Calculated properties

Compound	Case	Functional	Remark	E_B(Se 3d) − E_B(Se 3d, perfect crystal) [eV]	Initial-state component of the selenium 3d XPS chemical shift, referenced to the defect-free host [eV]	Final-state contribution to the Se 3d core-level shift relative to the perfect crystal [eV]
sphalerite zinc selenide	vacancy-Li pair (VSe–LiZn), charge -1, atom: Se with 3 Zn at 2.41 Å and 1 Li at 2.47 Å, 2.5 Å from the defect	r2SCAN ΔSCF	such values missed their lab check, which had only other elements	-0.69	-0.78	0.09